B3LYP-D4/C-PCM gives the second intermediate in the aqueous cleavage of the Ga-O bond of Ga(OH)2(H2O)-OGa(OH)2(H2O) (a cluster model of Ga2O3) by HF2⁻ (3 further explicit waters, etchant at 1 mol/L, a path on which the metal first binds the new group; at this point: with the bond whole and a new group other than water on the metal) a Ga–O distance to the leaving group of 1.930 Å.
B3LYP-D4/C-PCM gives the second transition state in the aqueous cleavage of the Ga-O bond of Ga(OH)2(H2O)-OGa(OH)2(H2O) (a cluster model of Ga2O3) by NH2OH (by its O) (3 further explicit waters, etchant at 1 mol/L, a path on which the metal first binds the new group; at this point: 2 H transfers) a Ga–O distance to the leaving group of 1.839 Å and an unsigned wavenumber of the imaginary mode of 770 cm-1.
B3LYP-D4/C-PCM gives the intermediate in the aqueous cleavage of the Ga-O bond of Ga(OH)2(H2O)-OGa(OH)2(H2O) (a cluster model of Ga2O3) by H2SO4 (3 further explicit waters, etchant at 1 mol/L, its parts already together, a path on which the metal first binds the new group; at this point: with the bond whole and a new group other than water on the metal) a Ga–O distance to the leaving group of 1.910 Å.
PBE0-D3(BJ) predicts that gaseous Ga(OMe)3 has a r(Ga-O) between the central atom and the ligand of 1.760 Å, a central Ga atomic charge from intrinsic atomic orbitals of 1.27 e and a q_Bader(Ga), central atom of 1.88 e.